{"compound": "Ge3(PO4)F3", "space_group": "P1", "system": "(1-11) surface, ending in F (out of OF) over O, from the bulk band edges", "method": "r2SCAN", "E_vac − E_VBM [eV]": 7.5}
{"compound": "ZnTe", "space_group": "F-43m", "system": "Cl on Te's site next to a vacancy of Te", "method": "HSE06", "remark": "the host may rearrange around Cl_Te–v_Te(-1)", "total spin moment for q = -1 [μ_B]": 0}
{"compound": "monoclinic Ba7Ca2Cr2Mn3O20", "space_group": "C2/m", "system": "(001) surface, outermost layer O, subsurface a half layer of Ba and Cr, from the bulk band edges", "method": "HSE06", "E_vac − E_VBM [eV]": 5.0}
{"compound": "orthorhombic RhZr", "space_group": "Pnma", "system": "(100) surface, outermost layer Rh, subsurface Zr", "method": "r2SCAN", "Rh surface-atom displacement along the outward normal, referenced to the slab center [Å]": -0.28}
{"compound": "cubic Cu2O4Zn", "space_group": "Fd-3m", "system": "(111) surface, outermost layer Zn, subsurface 3 O, from the bulk band edges", "method": "r2SCAN", "E_vac − E_VBM [eV]": 7.3}
{"compound": "orthorhombic CdCu2S2SnTe2", "space_group": "Fmm2", "system": "F substituting for S (F_S), growth conditions most conducive to defect formation", "method": "r2SCAN+rVV10 with HSE06 band edges", "remark": "further charges may be stable", "formation energy with the Fermi level at midgap [eV]": 1.28}
{"compound": "hexagonal titanium silicon carbide (Ti3SiC2)", "space_group": "P63/mmc", "system": "(10-12) surface, outermost layer a half layer of Si2C2, subsurface Ti", "method": "r2SCAN", "half the trace of the surface stress tensor (tensile positive) [N/m]": 1.0}
{"compound": "stannite Cu2SiTe4Zn", "space_group": "I-42m", "system": "N substituting for Te (N_Te)", "method": "r2SCAN+rVV10 with HSE06 band edges", "transition level ε(0/-1) measured from the VBM [eV]": 0.04, "transition level ε(0/-1) measured down from the CBM [eV]": 0.99}
{"compound": "witherite (barium carbonate)", "space_group": "Pnma", "system": "Li at an interstitial site (Li_i)", "method": "r2SCAN with HSE06 band edges", "remark": "further charges may be stable", "unpaired electron count at charge +1": 0.00, "unpaired electron count at charge 0": 1}
{"compound": "monoclinic BiO4Y", "space_group": "C2/c", "system": "(021) surface, outermost layer a half layer of O, subsurface O, a half layer of O and O, from the bulk band edges", "method": "r2SCAN", "conduction band minimum below the vacuum level [eV]": 5.3}
{"compound": "monoclinic barium calcium carbonate (BaCa(CO3)2)", "space_group": "P21/m", "system": "Ca monovacancy (V_Ca), growth conditions most conducive to defect formation", "method": "r2SCAN with HSE06 band edges", "remark": "further charges may be stable", "formation energy with the Fermi level at midgap [eV]": -0.53}
{"compound": "cubic Ba2InO6Sb", "space_group": "Fm-3m", "system": "N substituting for O (N_O), growth conditions most conducive to defect formation", "method": "r2SCAN with HSE06 band edges", "E_form at the VBM (q = +1) [eV]": 1.78, "E_form at the VBM (q = 0) [eV]": 3.09, "E_form at the VBM (q = -1) [eV]": 5.42}
{"compound": "orthorhombic In2PbS4", "space_group": "Pnma", "system": "(001) surface, outermost layer S, subsurface PbS", "method": "r2SCAN", "computed E_g(surface) [eV]": 1.73}
{"compound": "Cu2Cd0.083Zn0.917GeSe4", "space_group": "I-42m", "system": "random mixed crystal", "method": "r2SCAN", "heat of formation [eV per atom]": -0.4}
{"compound": "β-silicon nitride", "system": "C-Si pair (C_N–Si_N)", "method": "r2SCAN", "complex binding energy ((C_N–Si_N)[0] formed from C_N[-1] + Si_N[+1], positive if bound) [eV]": 2.39, "complex binding energy ((C_N–Si_N)[-2] formed from C_N[-1] + Si_N[-1], positive if bound) [eV]": -0.24}
{"compound": "rhombohedral Te3Ti2", "space_group": "R-3", "method": "r2SCAN+rVV10", "V/N [Å³/atom]": 25}
{"compound": "α-magnesium arsenide", "system": "As monovacancy (V_As), at (0, 0, 0), Wyckoff 8a", "method": "DD-RSH-CAM", "transition level ε(+3/+2) measured from the VBM [eV]": 0.67, "transition level ε(+3/+2) measured down from the CBM [eV]": 1.65, "transition level ε(+2/+1) measured from the VBM [eV]": 0.74, "transition level ε(+2/+1) measured down from the CBM [eV]": 1.58, "transition level ε(+1/0) measured from the VBM [eV]": 2.05, "transition level ε(+1/0) measured down from the CBM [eV]": 0.28}
{"compound": "GeVTe6", "space_group": "C2/m", "system": "(100) surface, ending in 2 Te over 2 Te and Te, from the bulk band edges", "method": "r2SCAN+rVV10", "E_vac − E_VBM [eV]": 4.8}
{"compound": "monoclinic AsRuTe", "space_group": "P21/c", "system": "I substituting for Te (I_Te)", "method": "r2SCAN with HSE06 band edges", "remark": "further charges may be stable", "transition level ε(+1/0) measured from the VBM [eV]": 1.62, "transition level ε(+1/0) measured down from the CBM [eV]": 0.02}
{"compound": "wurtzite ZnO", "space_group": "P63mc", "system": "vacancy of Zn next to a vacancy of Zn", "method": "PBE0", "remark": "the host may rearrange around v_Zn–v_Zn(-1)", "transition level ε(-1/-3) measured from the VBM [eV]": 2.02}
{"compound": "triclinic ordered Hf0.5Ti0.5O2", "space_group": "P-1", "system": "(-111) surface, outermost layer O, subsurface O and O", "method": "r2SCAN", "computed E_g(surface) [eV]": 3.41}
{"compound": "orthorhombic CdCu2S4Si", "space_group": "Pmn21", "system": "In substituting for Cd (In_Cd)", "method": "HSE06", "transition level ε(+1/0) measured from the VBM [eV]": 1.62, "transition level ε(+1/0) measured down from the CBM [eV]": 0.72, "transition level ε(0/-1) measured from the VBM [eV]": 1.72, "transition level ε(0/-1) measured down from the CBM [eV]": 0.61}
{"compound": "half-Heusler AlGeLi", "system": "Ge monovacancy (V_Ge)", "method": "r2SCAN with HSE06 band edges", "remark": "further charges may be stable", "E_ZPL (hole capture, initial charge 0) [eV]": 0.22, "relaxation energy E_rel (hole capture, initial charge 0) [eV]": 0.12, "average vibrational quantum for hole capture by a center of charge 0 [meV]": 35, "lower bound on the Huang–Rhys factor S for hole capture in charge state 0": 3.4, "classical barrier height E_b for nonradiative h⁺ capture at q = 0 [eV]": 0.02}
{"compound": "TiNb3S6", "space_group": "P6322", "system": "(10-10) surface, ending in half a plane of Nb2S4 over TiNb2S4", "method": "r2SCAN", "workfunction [eV]": 4.4}